Simulation summary

r2SCAN predicts that CaMnFeC2 in Fdd2 (remark: doubtful: it includes the strain energy of another functional's geometry) has a formation energy from the elements of -0.08 eV per atom.
r2SCAN predicts that the (110) facet of Mo4 W5 in I4/mmm, #139 (13.3 Å thick film) has an E_vac − E_F of 4.65 eV.